DFT results

ion-pair production in the gas phase (e + RuOCl₄ → RuOCl₃⁺ + Cl⁻ + e) by ωB97M-V//ωB97X-D3(BJ) (remark: not checked against measurements) => thermochemical threshold energy at 0 K 7.81 eV
the gas-phase ion-pair formation e⁻ + C6H5F → C6H4F⁺ (SMILES Fc1[c]cccc1) + H⁻ + e⁻, parent molecule: fluorobenzene by ωB97M-V//ωB97X-D3(BJ) (remark: not checked against measurements) => thermochemical threshold energy at 0 K 13.04 eV
gas-phase dissociative ionization e⁻ + AsMe2(NCO) → AsMe(NCO)⁺ + CH3 + 2 e⁻ by PBE0-D3(BJ)//ωB97X-D3(BJ) (remark: not checked against measurements) => thermochemical threshold energy at 0 K 10.63 eV
gas-phase ion-pair formation e⁻ + Hf(EtCp)(NMe2)3 → Hf(EtCp)(NMe2)2⁺ (rearranged) + NMe2⁻ + e⁻ by ωB97M-V//ωB97X-D3(BJ) (remark: not checked against measurements) => thermochemical threshold energy at 0 K 8.31 eV
the gas-phase ion-pair formation e⁻ + SbH2(NH2) → SbH2⁺ + NH2⁻ + e⁻ by CCSD(T)//ωB97X-D3(BJ) (remark: not checked against measurements) => thermochemical threshold energy at 0 K 10.42 eV
dissociative electron ionisation of an isolated WBr₆ molecule giving neutral WBr₅, Br⁺ and 2 outgoing electrons by r2SCAN-D4//ωB97X-D3(BJ) (remark: not checked against measurements; includes a large, rough spin-orbit shift) => thermochemical threshold energy at 0 K 13.52 eV
gas-phase dissociative ionization e⁻ + SnMe2(SiH3) → SnMe2 + SiH3⁺ + 2 e⁻ by B2GP-PLYP-D3(BJ)//ωB97X-D3(BJ) (remark: not checked against measurements) => thermochemical threshold energy at 0 K 9.64 eV
the gas-phase dissociative electron attachment e⁻ + TaHF → TaH⁻ + F by B2GP-PLYP-D3(BJ)//ωB97X-D3(BJ) (remark: not checked against measurements; a ground state's spin is unsure) => thermochemical threshold energy at 0 K 5.69 eV
gas-phase dissociative electron attachment e⁻ + SiF2(OSiMe3) → SiF2 + OSiMe3⁻ by r2SCAN-D4//ωB97X-D3(BJ) (remark: not checked against measurements) => thermochemical threshold energy at 0 K 1.08 eV
gas-phase dissociative electron attachment e⁻ + SnMeCl3 → SnCl3 + CH3⁻ by PBE0-D3(BJ)//ωB97X-D3(BJ) (remark: not checked against measurements) => thermochemical threshold energy at 0 K 2.87 eV
the gas-phase dissociative electron attachment e⁻ + MoO2Cl(OiPr) → MoO2(OiPr) + Cl⁻ by B2GP-PLYP-D3(BJ)//ωB97X-D3(BJ) (remark: not checked against measurements) => thermochemical threshold energy at 0 K 0.95 eV
ion-pair production in the gas phase (e + WOCl₂ → WOCl⁺ + Cl⁻ + e) by PBE0-D3(BJ)//ωB97X-D3(BJ) (remark: not checked against measurements; a ground state's spin is unsure) => thermochemical threshold energy at 0 K 9.65 eV
gas-phase dissociative ionization e⁻ + Hf(CF3)(OMe)3 → Hf(OMe)3 + CF3⁺ + 2 e⁻ by r2SCAN-D4//ωB97X-D3(BJ) (remark: not checked against measurements) => thermochemical threshold energy at 0 K 12.40 eV
the gas-phase dissociative ionization e⁻ + BH2(NHMe) → BH2⁺ + NHMe + 2 e⁻ by r2SCAN-D4//ωB97X-D3(BJ) (remark: not checked against measurements) => thermochemical threshold energy at 0 K 14.10 eV
gas-phase dissociative electron attachment e⁻ + AuMe(PH3) → Au(PH3) + CH3⁻ by B2GP-PLYP-D3(BJ)//ωB97X-D3(BJ) (remark: not checked against measurements) => thermochemical threshold energy at 0 K 3.27 eV
gas-phase ion-pair formation e⁻ + Ga(OMe)3 → Ga(OMe)2⁻ + OCH3⁺ (rearranged) + e⁻ by ωB97M-V//ωB97X-D3(BJ) (remark: not checked against measurements) => thermochemical threshold energy at 0 K 8.56 eV
the gas-phase dissociative ionization e⁻ + AlH(OH) → AlH + OH⁺ + 2 e⁻ by ωB97M-V//ωB97X-D3(BJ) (remark: not checked against measurements) => thermochemical threshold energy at 0 K 16.84 eV
dissociative electron ionisation of an isolated CF₂BrCF₂Br molecule giving neutral CF₂BrCF₂, Br⁺ and 2 outgoing electrons, parent molecule: 1,2-dibromotetrafluoroethane by B2GP-PLYP-D3(BJ)//ωB97X-D3(BJ) (remark: this method's mean absolute error is over its lab check's limit) => thermochemical threshold energy at 0 K 14.42 eV
the gas-phase dissociative ionization e⁻ + AlBrI → AlI⁺ + Br + 2 e⁻ by ωB97M-V//ωB97X-D3(BJ) (remark: not checked against measurements) => thermochemical threshold energy at 0 K 10.98 eV
gas-phase dissociative electron attachment e⁻ + PMe2(NCO) → PMe(NCO)⁻ + CH3 by B2GP-PLYP-D3(BJ)//ωB97X-D3(BJ) (remark: not checked against measurements) => thermochemical threshold energy at 0 K 1.79 eV
gas-phase ion-pair formation e⁻ + MoCpBr → MoCp⁺ + Br⁻ + e⁻ by B2GP-PLYP-D3(BJ)//ωB97X-D3(BJ) (remark: not checked against measurements) => thermochemical threshold energy at 0 K 7.31 eV
reaction TaF₃(OH)(g) + e⁻ → TaF₂(OH)⁺(g) + F(g) + 2e⁻ by PBE0-D3(BJ)//ωB97X-D3(BJ) (remark: not checked against measurements) => thermochemical threshold energy at 0 K 13.14 eV
dissociative attachment of a free electron to WOS₂ (gas phase, products WOS⁻ and S) by r2SCAN-D4//ωB97X-D3(BJ) (remark: not checked against measurements) => thermochemical threshold energy at 0 K 2.61 eV
reaction NiHF(g) + e⁻ → NiH⁺(g) + F(g) + 2e⁻ by PBE0-D3(BJ)//ωB97X-D3(BJ) (remark: not checked against measurements) => thermochemical threshold energy at 0 K 12.77 eV